TiMo3Ru4 [P-6m2]; WC; density of states within about 0.2 eV of the Fermi level 1.110 states/eV per atom